DFT results

compound  case  theory  remark  energy barrier measured from the adsorbed state [eV]  energy of the transition state above the separated reactants [eV]
α-cristobalite SiO2(101) with 4.9 single silanols per nm²  reaction O-WCl4* + N2H4 → O-WCl3(NHNH2)* + HCl (co-reactant's ligand exchange; following O-H* + WCl5 → O-WCl4* + HCl; the grafted W is bonded to one O and one OH of the surface), 1.63 nm² cell  HSE06-D3(BJ)//r²SCAN+rVV10 with a ωB97M-V cluster correction  r2SCAN+rVV10 missed its lab check on barriers; the saddle may be that of another motion  1.30  -0.47